Computed values

N vacancy in the interfacial region of pseudomorphic Al0.5Ga0.5N on GaN(0001), d = 6.0 Å into Al0.5Ga0.5N from interface 1, (0001) Ga-face of GaN abutting Al0.5Ga0.5N, NN: 2 Al + 2 Ga | HISS (remark: one site in one model; the same calculation in HSE06 missed its lab check) | effective correlation energy U_eff at charge state +2 -0.15 eV | effective correlation energy U_eff at charge state +1 2.82 eV | effective correlation energy U_eff at charge state 0 0.31 eV